Calculated properties

DFT-r2SCAN run on YIr2Ge2 [P4/nmm, No. 129], 193Ir Mössbauer resonance finished: ⟨δ⟩ relative to Ir metal = 0.16 mm/s
DFT-r2SCAN run on WIr2 [Pnma, No. 62], 193Ir Mössbauer resonance finished: ⟨δ⟩ relative to Ir metal = 0.54 mm/s
DFT-r2SCAN run on CoRh5Ir4 [P4/mmm, No. 123], 193Ir Mössbauer resonance finished: ⟨δ⟩ relative to Ir metal = 0.47 mm/s
DFT-r2SCAN run on Y6Ir5Zn [Immm, No. 71], 193Ir Mössbauer resonance finished: ⟨δ⟩ relative to Ir metal = 1.50 mm/s
DFT-r2SCAN run on LaGd2Mg3Ir3 [Amm2], 193Ir Mössbauer spectrum finished: ⟨δ⟩ relative to Ir metal = 2.14 mm/s
DFT-r2SCAN run on BaLa8Ir4 [C2/m, No. 12], 193Ir Mössbauer resonance finished: ⟨δ⟩ relative to Ir metal = 3.70 mm/s
DFT-r2SCAN run on FeIr3Al4 [I4/mmm, No. 139], 193Ir Mössbauer resonance finished: ⟨δ⟩ relative to Ir metal = -0.15 mm/s
DFT-r2SCAN run on ZrTiIr2As2 [Pm, No. 6], 193Ir Mössbauer resonance finished: ⟨δ⟩ relative to Ir metal = 0.42 mm/s
DFT-r2SCAN run on V2MnCoIr2Al2 [P-4m2, No. 115], 193Ir Mössbauer resonance finished: ⟨δ⟩ relative to Ir metal = 1.17 mm/s
DFT-r2SCAN run on Ba2Ir2Zn3Ga [Cm, No. 8], 193Ir Mössbauer resonance finished: ⟨δ⟩ relative to Ir metal = 0.86 mm/s
DFT-r2SCAN run on Y2Hf5Ir3 [Cmc2_1, No. 36], 193Ir Mössbauer resonance finished: ⟨δ⟩ relative to Ir metal = 2.35 mm/s
DFT-r2SCAN run on Sr2Ir4SnSb3 [P-4m2, No. 115], 193Ir Mössbauer resonance finished: ⟨δ⟩ relative to Ir metal = -0.59 mm/s
DFT-r2SCAN run on Ir3Pd [I4/mmm, No. 139], 193Ir Mössbauer resonance finished: ⟨δ⟩ relative to Ir metal = 0.03 mm/s
DFT-r2SCAN run on Zr2Ir5Si3 [Cmc2_1, No. 36], 193Ir Mössbauer resonance finished: ⟨δ⟩ relative to Ir metal = -0.16 mm/s
DFT-r2SCAN run on Mg3Ir4Ge4 [Immm, No. 71], 193Ir Mössbauer resonance finished: ⟨δ⟩ relative to Ir metal = 0.17 mm/s
DFT-r2SCAN run on YIr2Si4 [Pnma, No. 62], 193Ir Mössbauer resonance finished: ⟨δ⟩ relative to Ir metal = 0.72 mm/s
DFT-r2SCAN run on Zr2Ir12Si7 [P-3, No. 147], 193Ir Mössbauer resonance finished: ⟨δ⟩ relative to Ir metal = -0.35 mm/s
DFT-r2SCAN run on Mg6Ir5In [Cmmm, No. 65], 193Ir Mössbauer resonance finished: ⟨δ⟩ relative to Ir metal = -0.24 mm/s
DFT-r2SCAN run on Ca2Ir5InB2 [P4/mbm, No. 127], 193Ir Mössbauer resonance finished: ⟨δ⟩ relative to Ir metal = -0.35 mm/s
DFT-r2SCAN run on Y2Ir3CuSi4 [P-4m2, No. 115], 193Ir Mössbauer resonance finished: ⟨δ⟩ relative to Ir metal = 1.12 mm/s
DFT-r2SCAN run on La2Ir3AgGe4 [P-4m2, No. 115], 193Ir Mössbauer resonance finished: ⟨δ⟩ relative to Ir metal = 0.34 mm/s
DFT-r2SCAN run on TiIr2 [C2/m, No. 12], 193Ir Mössbauer resonance finished: ⟨δ⟩ relative to Ir metal = 0.81 mm/s
DFT-r2SCAN run on CaLa3Ir8 [R3m, No. 160], 193Ir Mössbauer resonance finished: ⟨δ⟩ relative to Ir metal = 1.12 mm/s
DFT-r2SCAN run on RhIr2Pt [P4mm, No. 99], 193Ir Mössbauer resonance finished: ⟨δ⟩ relative to Ir metal = 0.12 mm/s